1. Ag2Na2Cl3Br (Pmm2), ε_biax = +0.8% in the (001) plane: PBEsol+D3(BJ) calculated bandgap energy 2.02 eV
2. CaGa2Sb2 (R-3m): PET-MAD-S 1.6 (machine-learned potential) lowest q = 0 optical phonon frequency ν_opt (minus sign if imaginary) 59.28 cm⁻¹
3. ordered Cd0.5Zn2.5Sb2 (P-42m): PBEsol mean atomic volume 25.3 Å^3/atom
4. Al6P3As2Sb (C2), sheared by +3.6% between the [010] and [001] axes: PBEsol calculated lowest direct band-gap energy E_dir 0.888 eV